Computed values

* O vacancy with 2 added F atoms near the amorphous Al2O3/amorphous InGaZnO4 interface, at a depth of 0.2 Å in amorphous InGaZnO4 from interface 1: r2SCAN (remark: one site in one model; a lower structure may be missing; includes a wider rearrangement of the stack; not checked against measurements) interstitial-F binding energy (positive if bound) relative to 2 separate F_i 6.3 Å into amorphous InGaZnO4, Fermi energy at the a-InGaZnO4 CBM 1.42 eV